Crystal  Space group  Case  Theory  Remark  ω_max(Γ) [1/cm]
ordered PbS₀.₅Se₀.₅  #166  -  r2SCAN meta-GGA  without LO-TO splitting  190
Cd₂Hg₃STe₄  #8  -0.8% [010] uniaxial strain  PET-MAD-S 1.6+D3(BJ) (machine-learned potential)  without LO-TO splitting  254
RuPt  P4/mmm  -  SevenNet-0 (machine-learned potential)  without LO-TO splitting  61
ordered Mg₀.₆Zn₀.₄O  #166  -  DFT (PBEsol)  without LO-TO splitting  647
Pd2Ag3  R-3m  -  EAM (force field)  without LO-TO splitting  186
ThTeF2  Pmmn  -  HSE06 hybrid DFT  without LO-TO splitting  384
Cd₃Se₂Te  #156  (0001) in-plane biaxial strain of +3%  r2SCAN meta-GGA  without LO-TO splitting  188
SnCl₃  #12  P = 6 GPa  rVV10  doubtful: the cells may differ in a second way, such as a distortion that only some of them made, so their differences needn't come from the stated change; without LO-TO splitting  354
V₅Mo  #12  -  HSE06 hybrid DFT  doubtful: it relaxed to a cell whose proportions differ from the given one's by over 8%; without LO-TO splitting  295
ordered Sc₀.₆Al₀.₄N  #166  (0001) in-plane biaxial strain of +3%  CHGNet 0.3.0+D3(BJ) (machine-learned potential)  without LO-TO splitting  630
LiCa₂AgBr₆  #146  with the lattice vectors of LiCa₂AgCl₆  DFT (PBEsol)  without LO-TO splitting  341
EuP₂O₄I  #123  -  HSE06 hybrid DFT  without LO-TO splitting  546